DFT results

4H-SiC in P63mc, pair made of a missing silicon atom and antisite carbon on the silicon sublattice, 4H polytype, charge -2, spin 1, on the hexagonal site of Si and the quasi-cubic site of Si, about C1 symmetry, nucleus: Si with 4 C at 1.87 to 1.91 Å, 1.89 Å from the atom with the most spin, mean of 2 alike
functional: PBEsol on HSE06 geometries
remark: the isotropic part lacks core polarization
isotropic ²⁹Si hyperfine coupling a: 13.7 MHz
axial ²⁹Si hyperfine coupling b (A∥ = a + 2b): 0.29 MHz

Si-I, pair made of a substitutional nitrogen atom and a substitutional boron atom, charge -1, spin 1/2, about C3v symmetry, nucleus: Si with 4 Si at 2.35 to 2.36 Å, 8.13 Å from the atom with the most spin, mean of 3 alike
functional: DD-PBE0 on HSE06 geometries
remark: sensitive to the k-mesh; rough, as it's sensitive to the k-mesh; the isotropic part lacks core polarization
isotropic ²⁹Si hyperfine coupling a: -5.56 MHz
axial ²⁹Si hyperfine coupling b (A∥ = a + 2b): -0.30 MHz

alpha-quartz SiO2 in P3221, Sn on Si's site next to interstitial F, charge 0, spin 1/2, about C1 symmetry, nucleus: Si with 4 O at 1.60 to 1.62 Å, 3.98 Å from the atom with the most spin
functional: DFT-HSE06
remark: HSE06, which gave the structure, may spread the hole too far; the isotropic part lacks core polarization
isotropic ²⁹Si hyperfine coupling a: 0.82 MHz
axial ²⁹Si hyperfine coupling b (A∥ = a + 2b): -0.19 MHz

beta-Si3N4, pair made of a missing nitrogen atom and phosphorus at the silicon position, charge +1, spin 1/2, on the N site with 3 Si at a mean 1.74 Å, about C1 symmetry, nucleus: Si with 3 N at 1.73 to 1.75 Å, 2.96 Å from the atom with the most spin
functional: PBEsol on HSE06 geometries
remark: this charge is never the stable one; the isotropic part lacks core polarization
isotropic ²⁹Si hyperfine coupling a: -233 MHz
axial ²⁹Si hyperfine coupling b (A∥ = a + 2b): -17.3 MHz